DFT results

HSE06 gives Sn2Pb5Si (space group P3m1) a bulk modulus B0 of 36 GPa.

rVV10 predicts that HfPtS₂Se₂ (space group C2/m, No. 12) has a bulk modulus B0 of 36 GPa.